Simulation summary

[r2SCAN+rVV10] a free-standing (010) film of 2 cation layers cut from monoclinic (P21/c) HfO2, bare (remark: not checked against measurements; it may have no barrier to the lower form; only metastable; the k-mesh can miss a band edge): mean ionization potential (IP) of the top and bottom surfaces = 7.51 eV, EA (average of both surfaces) = 3.63 eV, calculated energy gap (counting any surface states) = 3.88 eV